| compound | symmetry | functional | remark | formation energy [eV/atom] |
|---|---|---|---|---|
| AlGa2LuO6 | #146 | optB88-vdW | - | -2.7 |
| Ba2O6SnTi | #123 | revPBE | doubtful: it includes the strain energy of another functional's geometry | -2.4 |
| O8Si2TiZr | #82 | GGA-PBE | - | -2.9 |
| Br6Cs2TiW | #164 | r²SCAN | doubtful: it includes the strain energy of another functional's geometry | -1.3 |